Within r²SCAN, Ir-site W at the [1-10] symmetric tilt Σ3 (112) grain boundary in CsCl-type IrAl (replacing Ir at the most compressed boundary site, coverage of one solute atom per 0.88 nm²) (remark: not checked against measurements) is found to have a segregation energy E_seg (zero: solute substituting in bulk IrAl, negative: bound) of 0.28 eV.